{"formula": "InGa2P3", "sg": "Cm, No. 8", "case": "uniaxial strain ε = +0.75% along [100]", "xc": "DFT-LDA", "hole mass (harmonic mean over directions) [m_e]": 0.215, "energy relative to the unstrained cell [meV/atom]": 0.410, "uniaxial stress, positive in tension [GPa]": 0.889}
{"formula": "GeHfO4", "sg": "Cmmm", "xc": "DFT (PBEsol)", "hole mass (harmonic mean over directions) [m_e]": 1.659, "shear modulus (Hill average) [GPa]": 115.8, "Young's modulus (Hill average) [GPa]": 297.1, "Poisson's ratio (Hill average)": 0.283, "longitudinal speed of sound in a polycrystal [km/s]": 6.921}